DFT results

Task: estimate the r2SCAN result for Sn₄Co [Ccce].
Answer: ΔHf 0.08 eV/atom

Q: What does PET-OMAD-S (machine-learned potential) give for TiRu₂Ta [Fm3̄m]?
A: The ΔHf is -0.54 eV/atom.